| crystal | case | theory | remark | result |
|---|---|---|---|---|
| AlAs | vacancy on the Al sublattice ($\mathrm{V_{Al}}$), net spin moment: 3 μB for charge 0, 2 μB for charge -1 | HISS | the spin is unsure | mass-weighted displacement ΔQ between the charge states (0/-1) 3.90 amu^½ Å; largest displacement of an atom between the charge states (0/-1) 0.22 Å |
| cubic Y$_2$O$_3$ | substitutional Zn on the Y site ($\mathrm{Zn_{Y}}$), at the Y site with 6 O neighbors (average distance 2.28 Å), spin moment 1 μB in the 0 charge state and 0 μB in the -1 charge state | HISS | the same atoms are lower as another defect | mass-weighted displacement ΔQ between the charge states (0/-1) 2.83 amu^½ Å; largest displacement of an atom between the charge states (0/-1) 0.16 Å |
| 4H-SiC | vacancy on the C sublattice adjacent to substitutional N on the C site ($\mathrm{V_{C}}$–$\mathrm{N_{C}}$), hexagonal and quasi-cubic C sites, net spin 0 μB at charge +3 and 1 μB at charge +2, metastable configuration at charge +2 | HISS | the pair isn't bound at some charges | mass-weighted displacement ΔQ between the charge states (+3/+2) 1.78 amu^½ Å; largest displacement of an atom between the charge states (+3/+2) 0.23 Å |
| monoclinic Ga$_2$O$_3$ | vacancy on the O sublattice adjacent to substitutional Zr on the Ga site ($\mathrm{V_{O}}$–$\mathrm{Zr_{Ga}}$), Ga site: 6-fold O coordination, mean distance 2.00 Å, O site: 3-fold Ga coordination, mean distance 1.87 Å, net moment 0 μB (q = +1) and 1 μB (q = 0) | r2SCAN meta-GGA | the pair isn't bound at some charges; one charge would lose its carrier to a band | mass-weighted displacement ΔQ between the charge states (+1/0) 4.16 amu^½ Å; largest displacement of an atom between the charge states (+1/0) 0.33 Å |